Calculated properties

| crystal | case | functional | remark | result |
|---|---|---|---|---|
| SiGe (F-43m) with Mg on 6.25% of the Si sites (1.5×10²¹ cm⁻³) | ordered alloy, periodic array of neutral dopants, at the undoped r2SCAN lattice, no spin-orbit coupling | TASK on r2SCAN geometries | not checked against measurements | Ω$_{cell}$ × rms hole–dopant matrix element M$_{kk}$′ for k and k′ 0.80 Å⁻¹ apart at 0.36 eV from the band edge 210 eV Å³ |
| polar Pca2₁ phase of ZrO$_{2}$ with 6.25 cat.% Y and H on 3.12% of anion sites | fully relaxed (zero stress), one Zr$_{30}$Y$_{2}$O$_{62}$H$_{2}$ SQS realization, single ferroelectric domain, Voigt axes 1 ∥ long lattice vector and 3 ∥ P counted from fluorite | DFT (r2SCAN) | not checked against measurements | piezoelectric modulus d$_{33}$ -1.8 pm/V; piezoelectric modulus d$_{31}$ -3.3 pm/V; piezoelectric modulus d$_{32}$ -3.0 pm/V; piezoelectric modulus d$_{15}$ -3.2 pm/V; piezoelectric modulus d$_{24}$ 8.2 pm/V; piezoelectric strain coefficient d33,f of a laterally clamped film, along c -3.67 pm/V |
| dissociation of adsorbed H$_{2}$ into 2 adsorbed H atoms on Rh(100) | - | harmonic transition-state theory on rev-vdW-DF2 | this method missed its lab check on barriers; it probably has a faster way to split; no saddle was found on the path | log10 of the forward rate coefficient in s⁻¹ at 200 °C 12.6; log10 of the forward rate coefficient in s⁻¹ at 300 °C 12.7; log10 of the forward rate coefficient in s⁻¹ at 400 °C 12.8; log10 of the reverse rate constant in s⁻¹ at 300 °C, per site at unit coverages 7.0; log10 of the reactive sticking probability at 300 °C 0.0 |
| a-Ga-Zn-O (cation ratio Ga:Zn = 5:1) | Ga atom (bonded to 5 O at 1.89 to 2.10 Å), melt-quench model no. 7, without defects | r2SCAN with semicore states | such values missed their lab check; a learned potential made the glass | gallium-71 quadrupolar coupling C_Q -22.7 MHz |
| hydrolytic cleavage of the silicon–oxygen bond of the SiO$_{2}$ model compound SiF$_{3}$-OSi(OH)$_{3}$ by H2O in an aqueous medium | associative reaction in pure water with 6 more waters included explicitly | PBE0-D3(BJ)/SMD//B3LYP-D4 | this method missed its lab check; in ωB97M-V/SMD it lies below a neighboring minimum, so is no barrier from that side | TS2 free energy referenced to the free reactants (H-transfer step, T = 25 °C) -13.3 kJ/mol |
| reaction CoH(tmeda)Cl* → Co(tmeda)Cl* + H* on Co(0001) | tmeda: tetramethylethylenediamine | rev-vdW-DF2 | this method missed its lab check; only an estimate, as no saddle converged | activation energy from the adsorbed reactant 0.42 eV |
| an O vacancy near the interface of monoclinic HfO2(001) on amorphous SiO2 | 6.0 Å into the amorphous SiO2 from interface 1, total charge 0, reaction: Si-Si + HF → Si-F + H-Si | hybrid DFT (HSE06) | one path at one site in one model; not checked against measurements | formation energy of the initial state from the neutral site and gas-phase HF -0.11 eV; apparent activation energy relative to the separated neutral site and gas-phase HF 1.80 eV; E$_{FS}$ relative to neutral site + HF(g) -1.04 eV |
| the reaction Si(CH3)(CHCH2)* → SiCHCH2* + CH3* on Al/Cu-terminated θ-CuAl2(101) | - | optB88-vdW//rev-vdW-DF2 | not checked against measurements; the surface itself rearranges | Δ$_{r}$E for separately adsorbed species 0.18 eV |
| amorphous GeO2 | reaction Ge-O + NH3 → Ge-NH2 + H-O of one molecule with one Ge-O bond, at one 1.75 Å bond picked for a low transition state, with the attacked Ge bonded to 4 O, and the leaving O to 2 Ge at an angle of 160° to the bond | transition-state theory on r2SCAN+rVV10 | not checked against measurements; a learned potential made the glass; rough, as the saddle's unstable mode wasn't resolved; the product is barely a minimum; no tunnelling or back reaction | log10 of the pre-exponential factor in s⁻¹ at 25 °C, including the zero-point contribution 14.3; lg k at 400 °C (rate constant k in s⁻¹, reactant molecule already beside the bond) 5.9; log10 of the reaction rate per bond in s⁻¹ at 400 °C, in equilibrium with the gas at 1 bar 5.6; log10 of the pre-exponential factor in s⁻¹ at 400 °C, including the zero-point contribution 13.1; lg k at 900 °C (rate constant k in s⁻¹, reactant molecule already beside the bond) 8.6; log10 of the reaction rate per bond in s⁻¹ at 900 °C, in equilibrium with the gas at 1 bar 5.2 |
| clean Ge(001)-2×1, strained by −3.0% in its plane | neutral N atom on Ge's site, 1.20 nm² cell | rev-vdW-DF2//r2SCAN+rVV10 | r2SCAN+rVV10 missed its lab check; its electronic state is in doubt; may include the trapping of the dopant's carrier | third-layer segregation energy between the dimer rows, referenced to the ninth layer, negative if favourable 0.03 eV |
| clean monoclinic WO$_{3}$(001) surface | etch step *OH + *OH → *O + H2O(g) (H2O forming from OH and a neighbouring OH; once the site has reacted with 2 HCl), 1.08 nm^2 surface supercell | ωB97M-V//r2SCAN+rVV10 | not checked against measurements; the initial surface may have a lower form | reaction energy to the separated products 1.19 eV |
| chlorinated α-Al$_{2}$O$_{3}$(0001) (terminal Cl density 5.1 nm⁻², bridging OH density 5.1 nm⁻²) | reaction O-H* + BCl3 → O-BCl2* + HCl (first ligand exchange), slab area 1.37 nm² per cell | HSE06-D3(BJ)//r2SCAN+rVV10 | r2SCAN+rVV10 missed its lab check on barriers | reaction barrier with respect to the adsorbed initial state 1.83 eV; relative energy of the TS (separated reactants = 0) 1.56 eV; overall energy barrier including desorption (largest rise from any state to a subsequent one) 1.83 eV |
| gas-phase DEA reaction FeCl(CO)$_{3}$ + e⁻ → Fe(CO)$_{3}$⁻ + Cl | - | CCSD(T)//ωB97X-D3(BJ) | not checked against measurements; some of this molecule's thresholds have a large triples correction; a ground state's spin is unsure; spin-contaminated | thermochemical threshold at 0 K 1.85 eV |
| CH$_{2}$CH$_{2}$I adsorbed on the Ir(111) surface with 1.9 preadsorbed Cp ligands per nm² | cell cross-section 1.61 nm^2 | rev-vdW-DF2 | this method missed its lab check on clean surfaces; the layer has a lower arrangement that the search missed; the clean surface's cell may differ in width | adsorption energy difference from the bare surface (positive if weaker) 0.24 eV |
| aqueous [Bi(C2O4)(OH)(H2O)3] | pentagonal pyramidal, singlet, ligand bound by 2 carboxyl O; ligand, in any protonation state: oxalate | B3LYP-D4/C-PCM with no outer waters | - | highest ν$_{harm}$ 3830 cm-1 |
| one Ar atom on free-standing monolayer 1H-MoS$_{2}$ with a double S vacancy spanning both faces at minimum separation | - | HSE06-D3(BJ) on r2SCAN+rVV10 geometries | r2SCAN+rVV10 missed its lab check on the few such cases measured | E$_{ads}$ (physisorption, negative = bound) -0.189 eV |